Compound & Case & Functional & Remark & Result \\
\hline
underdense amorphous InGaZnO$_4$ of density 5.53 g/cm³ & O atom (neighbours Ga at 1.89 Å (which has 4 O), Ga at 1.90 Å (4 O), Ga at 1.97 Å (4 O); 3.83 Å from the defect) at an O vacancy (charge +2; the missing O was bonded to 2 In and 1 Ga; nearest metals In at 2.5 Å, Ga at 3.0 Å, In at 3.0 Å, Zn at 3.1 Å and In at 3.3 Å) & LAK ΔSCF on r2SCAN geometries & not checked against measurements; a learned potential made the glass; without the cell's charged background, about 0.2 eV higher per unit of positive charge & O 1s core-level shift (CLS) from the mean O binding energy in the pristine film 0.66 eV \\
bixbyite In$_2$O$_3$ & substitutional Te impurity at the O site, charge 0, atom: O with 4 In at 2.10 to 2.57 Å and 1 Te at 2.68 Å, 2.7 Å from the defect & HSE06 ΔSCF on r2SCAN geometries & such values missed their lab check & O 1s XPS chemical shift relative to the defect-free host -0.64 eV \\
amorphous indium gallium zinc oxide with an atomic ratio of In:Ga:Zn = 1:1:4 & O atom (neighbours Zn at 1.88 Å (which has 4 O), Zn at 1.92 Å (4 O), In at 2.27 Å (6 O), Zn at 2.47 Å (4 O); 2.57 Å from the defect) at an O vacancy holding one H (charge -1; as H on metal; the missing O was bonded to 4 Zn; nearest metals Zn at 1.1 Å, Zn at 1.6 Å, Zn at 2.2 Å, Zn at 3.2 Å and Zn at 3.3 Å) & r2SCAN ΔSCF & not checked against measurements; a learned potential made the glass; metals trap two of the electrons, and in HSE06 such forms are almost never as stable as charge +1; includes a lasting rearrangement of the glass; without the cell's charged background, about 0.2 eV higher per unit of positive charge & O 1s core-level shift (CLS) from the mean O binding energy in the pristine film -0.84 eV \\
silylated SiO$_2$ (α-cristobalite, (101) face) with 2.4 –OSi(CH₃)₃ and 2.4 residual OH per nm² & O atom (in CO2; bonded to C) of reacted CO2 (turned into C2H3O2 (with CH3 from the slab, on Si)), coverage 0.61 per nm² & r2SCAN ΔSCF on r2SCAN+rVV10 geometries & not checked against measurements; one of several forms of this termination; other products may be lower & O 1s core-level shift (CLS) from the line of O bound to C in gas-phase CO$_2$ -4.36 eV; O 1s CLS in the initial-state approximation, relative to O bonded to C in isolated CO$_2$ molecules -2.42 eV; O 1s final-state shift (screening part only) vs. C-bonded O in CO$_2$(g) -1.94 eV \\